Calculated properties

formula & symmetry & system & theory & remark & calculated VBM–CBM gap [eV] & measured \\
\hline
LiMnAsO$_4$ & Pnma & - & PBE & not the ground state & 0.71 & - \\
Cu2Co3Ni3 & P4mm & - & PBE & - & 0.00 & - \\
HfZrO$_4$ & P$\bar{4}$m2 & +3% uniaxial strain along [110], other dimensions held & HSE06@PBE & - & 5.97 & - \\
2H-SiC & P6$_3$mc & - & GW (G₀W₀@LDA) & - & 3.19 & band gap 3.3 eV (2H, 298 K, indirect, approximate) \\